First-principles data

Crystal & Space group & Case & Functional & Remark & Result \\
\hline
Ge₂SbGaTe₅ & P3m1 & +1.6% isotropic strain within the (0001) plane & rev-vdW-DF2 & - & strain normal to the (0001) plane -1.892 % \\
ordered SrZr₀.₅Ti₀.₅O₃ & P4mm & - & SevenNet-0 (machine-learned potential) & - & formation energy -3.20 eV per atom \\
Cd3MgCu2O6 & P31m & - & PET-OMat-S (machine-learned potential) & - & shear modulus (Hill average) 18.47 GPa; Young's modulus (Hill average) 52.09 GPa; elastic constant C11 119.7 GPa; elastic constant C12 82.50 GPa; elastic constant C13 79.67 GPa; elastic constant C33 150.4 GPa \\
SnNbSe₄ & - & sheet & PW91 & - & density of states within about 0.2 eV of the Fermi level 0.444 states/eV per atom \\
NbHf₃O₈ & P4̄m2 & +1.6% isotropic strain within the (110) plane & PBE & doubtful: the average over energy may be far from the value at the Fermi level itself, and can even change the other way & density of states within about 0.4 eV of the Fermi level 0.260 states/eV per atom \\
InGa2As2Sb & P3m1 & - & r2SCAN & - & formation energy -0.27 eV per atom \\
Ge3Sn3N8 & Pm & - & PET-MAD-S 1.6 (machine-learned potential) & - & elastic Debye temperature 391.4 K \\
TaPb2CGe2 & P3m1 & - & PET-OMat-S (machine-learned potential) & - & formation energy 0.71 eV per atom \\